DFT-r2SCAN gives Mn-doped m-HfO2 (P21/c), 3.12 cat% Mn, with 1.56% compensating O vacancies (zero stress, one Hf31MnO63 special quasirandom structure (SQS)) a direction-averaged clamped-strain static permittivity of 17.5, a smallest principal static relative permittivity, strain-clamped of 14.7, an intermediate principal static κ at fixed strain of 18.2 and an ε_max^S (static, largest principal value) of 19.5.

DFT-r2SCAN predicts that polar orthorhombic (Pca21) ZrO2 with Sm on 6.25% of the cation sites and compensating vacancies on 1.56% of the O sites (stress-free, one quasi-random Zr30Sm2O63 cell) has a direction-averaged clamped-strain static permittivity of 26.5, a static dielectric constant along the long a axis at fixed strain of 22.0, a static dielectric constant along b at fixed strain of 27.9 and a static dielectric constant parallel to the polarization axis c at constant strain of 29.5.